Computed values

| formula | space group | system | functional | remark | result |
|---|---|---|---|---|---|
| CuAu3 | Pm-3m | r2SCAN structure | r2SCAN + Boltzmann transport with a constant mean free path | this method missed its lab check; the bands' parts of the mean Hall coefficient nearly cancel, so unequal scattering could change even its sign | apparent carrier concentration from the magnitude of the mean Hall coefficient at 295 K 8.96 ×10²² cm⁻³; Hall mobility per nanometre of carrier mean free path (T = 295 K) 0.681 cm²/Vs |
| Cu5Sn2Te7 | C2 | r²SCAN geometry, b < c < a setting | r2SCAN + spin-orbit coupling + Boltzmann transport with a constant mean free path | the same calculation in r2SCAN missed its lab check; without dispersion, so weakly bound layers or chains may lie too far apart | apparent carrier concentration from the magnitude of the mean Hall coefficient at 295 K 0.308 ×10²² cm⁻³; Hall mobility per nanometre of carrier mean free path (T = 295 K) 4.04 cm²/Vs |
| CHf2Pb MAX phase | - | geometry optimized at the r²SCAN level | LAK + Boltzmann transport with a constant mean free path | the same calculation in r2SCAN missed its lab check; so anisotropic that a polycrystal's value can lie far from the mean | apparent carrier concentration from the magnitude of the mean Hall coefficient at 295 K 5.19 ×10²² cm⁻³; Hall mobility per nanometre of carrier mean free path (T = 295 K) 0.917 cm²/Vs |
| BaIr2Si2 | P21/c | r2SCAN structure, axes b < c < a | PBEsol + Boltzmann transport with a constant mean free path | the same calculation in r2SCAN missed its lab check; so anisotropic that a polycrystal's value can lie far from the mean | apparent carrier concentration from the magnitude of the mean Hall coefficient at 295 K 2.14 ×10²² cm⁻³; Hall mobility per nanometre of carrier mean free path (T = 295 K) 0.852 cm²/Vs |
| La2BiO2 | I4/mmm | r2SCAN structure | PBEsol + Boltzmann transport with a constant mean free path | the same calculation in r2SCAN missed its lab check; so anisotropic that a polycrystal's value can lie far from the mean; numerically unsure, as it hardly conducts in one direction | apparent carrier concentration from the magnitude of the mean Hall coefficient at 295 K 1.69 ×10²² cm⁻³ |
| BaBiCu | P6_3/mmc | geometry optimized at the r²SCAN level | r2SCAN + Boltzmann transport with a constant mean free path | this method missed its lab check; without dispersion, so weakly bound layers or chains may lie too far apart; its Fermi surface is small, so slight doping could change this greatly; it has a gap, or nearly one, in some functional, so may be no metal; the bands' parts of the mean Hall coefficient nearly cancel, so unequal scattering could change even its sign; so anisotropic that a polycrystal's value can lie far from the mean | apparent carrier concentration from the magnitude of the mean Hall coefficient at 295 K 0.0135 ×10²² cm⁻³; Hall mobility per nanometre of carrier mean free path (T = 295 K) 4.41 cm²/Vs |
| L10 PtZn | P4/mmm | r2SCAN structure | r2SCAN + spin-orbit coupling + Boltzmann transport with a constant mean free path | the same calculation in r2SCAN missed its lab check | apparent carrier concentration from the magnitude of the mean Hall coefficient at 295 K 5.53 ×10²² cm⁻³; Hall mobility per nanometre of carrier mean free path (T = 295 K) 1.02 cm²/Vs |
| PdYZn | P-62m | geometry optimized at the r²SCAN level | r2SCAN + spin-orbit coupling + Boltzmann transport with a constant mean free path | the same calculation in r2SCAN missed its lab check; so anisotropic that a polycrystal's value can lie far from the mean | apparent carrier concentration from the magnitude of the mean Hall coefficient at 295 K 5.20 ×10²² cm⁻³; Hall mobility per nanometre of carrier mean free path (T = 295 K) 0.825 cm²/Vs |
| B2La3N3Ni2 | I4/mmm | geometry optimized at the r²SCAN level | LAK + Boltzmann transport with a constant mean free path | the same calculation in r2SCAN missed its lab check; so anisotropic that a polycrystal's value can lie far from the mean | apparent carrier concentration from the magnitude of the mean Hall coefficient at 295 K 1.88 ×10²² cm⁻³; Hall mobility per nanometre of carrier mean free path (T = 295 K) 2.21 cm²/Vs |
| Au5K | P6/mmm | geometry optimized at the r²SCAN level | LAK + Boltzmann transport with a constant mean free path | the same calculation in r2SCAN missed its lab check | apparent carrier concentration from the magnitude of the mean Hall coefficient at 295 K 2.29 ×10²² cm⁻³; Hall mobility per nanometre of carrier mean free path (T = 295 K) 1.62 cm²/Vs |
| HfCd | P4/nmm | r2SCAN structure | r2SCAN + spin-orbit coupling + Boltzmann transport with a constant mean free path | the same calculation in r2SCAN missed its lab check | apparent carrier concentration from the magnitude of the mean Hall coefficient at 295 K 1.88 ×10²² cm⁻³; Hall mobility per nanometre of carrier mean free path (T = 295 K) 2.12 cm²/Vs |
| CaSi2 | I41/amd | r2SCAN structure | LAK + Boltzmann transport with a constant mean free path | the same calculation in r2SCAN missed its lab check | apparent carrier concentration from the magnitude of the mean Hall coefficient at 295 K 4.22 ×10²² cm⁻³; Hall mobility per nanometre of carrier mean free path (T = 295 K) 0.675 cm²/Vs |